Crystal & Case & Theory & Remark & lg of the substrate-to-substrate uptake rate ratio, Cu(111) divided by SiO2, T = 150 °C & lg of the substrate-to-substrate uptake rate ratio, Cu(111) divided by SiO2, T = 250 °C & lg of the substrate-to-substrate uptake rate ratio, Cu(111) divided by SiO2, T = 350 °C \\
\hline
clean Cu(111) vs. amorphous SiO2 with 4.1 OH/nm² & initial uptake of tetrakis(ethylmethylamido)hafnium after the inhibitor 3-hexyne (100 Pa; a full layer wherever it stays), 10 Pa precursor partial pressure & transition-state theory on optB88-vdW//r2SCAN+rVV10 (no better than guessing on published processes) & r2SCAN+rVV10 missed its lab check on sticking probabilities; first steps on ideal surfaces, not a film's selectivity; one patch of a glass that a learned potential made; the slab has a lower form; this approach missed its lab check on selectivity; uptake on Cu(111) is rough; uptake on SiO2 may be too high & 0.0 & 0.0 & -0.3 \\